Calculated properties

Calculations on a Zn atom (bonded to 4 O; 2.98 Å from the defect) at an O vacancy (charge 0; the missing O was bonded to 1 In and 2 Ga; nearest metals Ga at 1.6 Å, Ga at 1.8 Å, In at 2.3 Å, Zn at 2.9 Å and Zn at 3.0 Å) in InGaZnO₄ (amorphous) with r2SCAN (remark: not checked against measurements; a learned potential made the glass; with the core hole its sign may differ) yield a Zn 1s XPS binding energy shift (initial-state approximation) referenced to the mean of all Zn sites in the defect-free film of 0.32 eV and an initial-state contribution to the Zn 1s binding energy shift, referenced to the same atom with no defect present of 0.26 eV.